Simulation summary

## Mg diffusion along the fcc Al Σ3[1-10](112) STGB
r2SCAN meta-GGA results
remark: this method missed its lab check
migration barrier of the pair of substitutional Mg and a vacancy on Al sites (along [1-10]): 0.44 eV
migration barrier of the pair of substitutional Mg and a vacancy on Al sites (along [11-1]): 0.77 eV
migration barrier of the Mg interstitial or interstitialcy (along [11-1]): 0.98 eV